| Crystal | Space group | Case | Functional | S (900 K, doping 1e+18 cm⁻³) [μV/K] | S (900 K, doping 1e+19 cm⁻³) [μV/K] | S (900 K, doping 1e+20 cm⁻³) [μV/K] | S (900 K, doping 1e+21 cm⁻³) [μV/K] |
|---|---|---|---|---|---|---|---|
| Sr$_3$Y(BO$_3$)$_3$ (BOYS) | R-3, rhombohedral | electron transport | HSE06 with spin–orbit coupling | -553 | -356 | -171 | -42 |